Simulation summary

tetragonal W3VZr2 in P4/mmm, No. 123
functional: PBEsol
calculated band gap: 0.00 eV

TiNi2Si6 in P-3m1, -3% biaxial strain in the (0001) plane
functional: rev-vdW-DF2
calculated band gap: 0.00 eV

LaRhAl4Si2 in P4/mmm
functional: PBEsol+DMFT
calculated band gap: 0.00 eV

monoclinic In3YLa2S6 in C2/m, No. 12, +0.75% biaxial strain in the (010) plane
functional: HSE12
calculated band gap: 2.23 eV

hexagonal Sn3Pd2Hf3 in P-62m, No. 189
functional: HSE06
calculated band gap: 0.00 eV

monoclinic Zn7SnSe4Te4 in Pm, No. 6
functional: HSE06
calculated band gap: 0.00 eV

LiHfRhPb in F-43m
functional: DD-RSH-CAM
calculated band gap: 1.38 eV

monoclinic La6GeTe3S2 in C2/m, No. 12, +2.4% uniaxial strain along [010], other dimensions held
functional: HSE06
calculated band gap: 0.00 eV